Computed values

monoclinic LaAl$_{4}$ScO$_{9}$ (space group Cm) by BEEF-vdW (remark: doubtful) => directionally averaged hole effective mass (harmonic mean) 3.808 m₀